Calculated properties

At the DFT (r2SCAN) level, TiVMo6 [P4/mmm, no. 123] shows a mean Bader basin volume (Ti) of 9.8 Å³, a mean Bader basin volume (V) of 10.8 Å³ and a mean Bader basin volume (Mo) of 16.9 Å³.

According to r²SCAN+rVV10, TaWTeSe3 [Pm, no. 6] has a mean Bader basin volume (Ta) of 13.8 Å³, a mean Bader basin volume (W) of 15.6 Å³, a mean Bader basin volume (Te) of 29.6 Å³ and a mean Bader basin volume (Se) of 25.8 Å³.

According to DFT (r2SCAN), ScZr2ZnN [P4/mmm] has a mean Bader basin volume (Sc) of 11.6 Å³, a mean Bader basin volume (Zr) of 17.1 Å³, a mean Bader basin volume (Zn) of 27.2 Å³ and a mean Bader basin volume (N) of 12.8 Å³.

According to DFT (r2SCAN), BaSr3 [P4/mmm] has a mean Bader basin volume (Ba) of 54.2 Å³ and a mean Bader basin volume (Sr) of 59.0 Å³.

At the DFT (r2SCAN) level, Zn2In [Fd-3m, no. 227] shows a mean Bader basin volume (Zn) of 16.0 Å³ and a mean Bader basin volume (In) of 22.2 Å³.

At the r²SCAN+rVV10 level, Cs2CaMgSb2 [P-4m2] shows a mean Bader basin volume (Cs) of 42.5 Å³, a mean Bader basin volume (Ca) of 15.6 Å³, a mean Bader basin volume (Mg) of 9.6 Å³ and a mean Bader basin volume (Sb) of 61.5 Å³.

At the DFT (r2SCAN) level, orthorhombic Cr2B shows a mean Bader basin volume (Cr) of 9.7 Å³ and a mean Bader basin volume (B) of 8.9 Å³.

According to DFT (r2SCAN), Ni3Pd [I4/mmm, no. 139] has a mean Bader basin volume (Ni) of 10.8 Å³ and a mean Bader basin volume (Pd) of 14.7 Å³.